alpha-Al2O3, complex formed by a calcium atom occupying an aluminum lattice site and a nitrogen atom occupying an oxygen lattice site (Ca_Al–N_O) by DFT (r2SCAN) (remark: Ca_Al–N_O(+5) may not be converged; Ca_Al–N_O(+4) can rearrange into a lower defect; Ca_Al–N_O(+4) may not be converged; the host may rearrange around Ca_Al–N_O(+4)) => (5+/4+) transition level above the valence band -0.77 eV
TbCoC2 in Amm2, orthorhombic, (011) facet, Tb termination above C by DFT (r2SCAN) => WF 2.15 eV
LiNbO3-type MgTiO3 in R3c, rhombohedral, oxygen vacancy defect (Vac_O) by r2SCAN with HSE06 band edges (remark: further charges may be stable) => luminescence band width at 300 K for capture of a hole by the defect with charge +1 0.64 eV
Au3ScO6 in P-1, O vacancy, site 2i at 0.32 0.65 0.67, in equilibrium with the phases into which the crystal would decompose by r2SCAN with HSE06 band edges (remark: further charges may be stable) => ΔHf (EF = E_VBM + Eg/2) 1.75 eV
β-Ga2O3 in C2/m, Y on Ga's site, site 4i at 0.34 0 0.19, in the growth that favours it most by r2SCAN with HSE06 band edges => ΔHf (EF = E_VBM + Eg/2) 1.39 eV
WO3 in P21/c, monoclinic, ruthenium in an interstitial position (Ru_i) by DD-RSH-CAM => (4+/3+) transition level above the valence band 2.41 eV, (4+/3+) transition level below the conduction band 1.56 eV
Cs2RbInP2 in Ibam, orthorhombic, rubidium vacancy defect (Vac_Rb) by DD-RSH-CAM => (0/−) acceptor level above the valence band 0.66 eV, (0/−) acceptor level below the conduction band 1.26 eV
YZnAl in P63/mmc, hexagonal, neutral aluminum vacancy defect (Vac_Al), Al-rich by DFT (r2SCAN) => E_form 1.93 eV
Cu4SnP10 in R3m, rhombohedral, (02-21) facet, a half-occupied layer of P termination above Sn, 3 P and CuP3 by DFT (r2SCAN) => WF 5.08 eV
Ca2CuZn2P3 in P63/mmc, hexagonal, lithium atom occupying a calcium lattice site (Li_Ca) by r2SCAN with HSE06 band edges => (0/−) acceptor level above the valence band 0.02 eV, (0/−) acceptor level below the conduction band 0.87 eV
ZnInGaO4 in Cmcm, orthorhombic, zinc vacancy defect (Vac_Zn) by DD-RSH-CAM => (−/2−) double acceptor level above the valence band 2.85 eV, (−/2−) double acceptor level below the conduction band 1.22 eV
double perovskite LiLa2OsO6, (001) facet, a half-occupied layer of La2O2 termination above 2 O, LiOs, 2 O, La2O2 and 2 O by DFT (r2SCAN) => Os magnetic moment (topmost sites, within atomic spheres) 1.25 μ_B